We ran HSE06 on r2SCAN geometries on a Zn atom (bonded to 4 O; 3.86 Å from the defect) at an O vacancy (charge +2; the missing O was bonded to 2 In and 2 Zn; nearest metals Zn at 1.8 Å, In at 2.6 Å, Zn at 2.6 Å, In at 2.7 Å and In at 3.4 Å) in amorphous oxide with a metal composition of In:Ga:Zn = 2:1:3 (remark: such values missed their lab check; a learned potential made the glass; includes a lasting rearrangement of the glass) and found that its ⁶⁷Zn quadrupole coupling constant (C_Q) is 23.2 MHz.
When a C atom (in C4H10Al; bonded to 2 H, C and Al; one of 2 alike) of reacted AlEt3 (split into C4H10Al (on Cu and O) and C2H5O (with O from the slab, with no bond to the surface)) on Cu2O(111) (clean surface) (coverage 0.81 × 10¹⁴ cm⁻²) is calculated with r2SCAN ΔSCF on r2SCAN+rVV10 geometries (remark: not checked against measurements; another termination may be more stable; the surface is metastable, as it has a lower form; other products may be lower), the C 1s binding energy shift relative to C bonded to 2 H, C and Al in gas-phase triethylaluminum is -0.31 eV, the C 1s ΔBE (initial state) relative to C bonded to Al, C and 2 H in gaseous AlEt3 is 1.08 eV and the final-state part of the C 1s CLS vs. C bonded to 2 H, C and Al in gas-phase triethylaluminum is -1.39 eV.
We ran HSE06 on r2SCAN geometries on an In atom (bonded to 5 O and 1 H; to 6 O without the defect; 1.91 Å from the defect) at an O vacancy holding two H (charge +2; as one H on metal and a hydroxyl; the missing O was bonded to 2 In and 1 Zn; nearest metals Zn at 1.9 Å, In at 2.3 Å, In at 2.5 Å, Zn at 2.7 Å and In at 3.4 Å) in amorphous oxide of In and Zn in the atomic ratio 5:1 (remark: such values missed their lab check, which had only other elements; a learned potential made the glass) and found that its QCC C_Q for In-115 is -169 MHz.
We ran r2SCAN ΔSCF on r2SCAN+rVV10 geometries on an O atom (in C4H11O2Si; bonded to C and Si) of the adsorbed product of the step O-Si(nPr)(OMe)2* + H2O → O-Si(nPr)(OH)(OMe)* + MeOH (earlier: Si(nPr)(OMe)3 binds at O-H and loses OMe as MeOH) on am-SiO2 with a surface OH concentration of 4.1 per nm² (coverage 0.69 × 10¹⁴ cm⁻²) (remark: not checked against measurements; one small patch, and a learned potential made the glass; the surface is metastable, as it has a lower form; the product may have lower forms) and found that its core-level O 1s binding-energy shift (relative to O bonded to C and Si in gaseous Si(nPr)(OMe)3) is 0.01 eV.